Calculated properties

2H-cesium nickel trifluoride by HSE06 hybrid DFT => calculated min. direct gap 6.18 eV
SeO2 (selenium(IV) oxide) [No. 40] by r2SCAN+rVV10 => calculated min. direct gap 4.18 eV
ScInSe3 (scandium indium selenide) [No. 36] by r2SCAN+rVV10 => calculated min. direct gap 1.59 eV
Li4CoFeS4 (lithium cobalt iron sulfide) [No. 1] by r2SCAN meta-GGA => calculated min. direct gap 0.74 eV